Pt2Al3 (10-10) surface (P-3m1, #164), 7.3 Å thin film by DFT (PBEsol) -> density of states within about 0.2 eV of the Fermi energy 0.265 states/eV per atom
Al2NP (R3m, #160) by hybrid DFT (HSE06) -> calculated bandgap 0.21 eV
AuPS4 (100) surface (I-4, #82), 6.6 Å thin film by HSEsol -> electron affinity (EA) 5.06 eV
TiTaC2 (R-3m), (10-10) surface, 5.4 Å film by DFT (PBEsol) -> specific surface energy 4.17 J/m2
L12 PtNi3 (111) surface, 6.3 Å thin film by DFT (PBE) -> density of states within about 0.2 eV of the Fermi energy 1.854 states/eV per atom, spin polarization ratio near the Fermi energy -74.34 %, largest single-site spin moment (m_max) 0.810 μ_B
alpha-cristobalite SiO2 (P41212), (001) surface, 5.3 Å film by rev-vdW-DF2 (remark: doubtful: it includes the strain energy of another functional's geometry) -> specific surface energy 1.98 J/m2; vs measured: SiO2 (amorphous): mean surface energy 0.27 J/m² (surface enthalpy)
WPtNi (100) surface (Imm2, #44), 4.1 Å thin film by DFT (LDA) -> electron work function 5.17 eV
Ag2CO3 (P21/m), (001) surface, 15.0 Å film by DFT (r2SCAN) (remark: doubtful: it includes the strain energy of another functional's geometry) -> specific surface energy 0.49 J/m2
CaC2-type LuC2 (I4/mmm) by DFT (PBEsol) -> calculated bandgap 0.00 eV; vs measured: band gap 0 eV (a metal, no gap)
rock salt KF (001) surface, 10.6 Å thin film by DFT (PBEsol) -> ⟨d_NN⟩ 2.622 Å, slab thickness d between the centres of the outermost atoms 7.934 Å, min. internuclear distance 2.618 Å
HfSiC2 (P3m1), (11-20) surface, 8.3 Å film by DFT (PBEsol) -> calculated minimum direct band gap 1.344 eV
In2TeS2 (Imm2, #44) by DFT (PBE) -> mean interatomic distance between sulfur and its 2 nearest neighbouring atoms 2.558 Å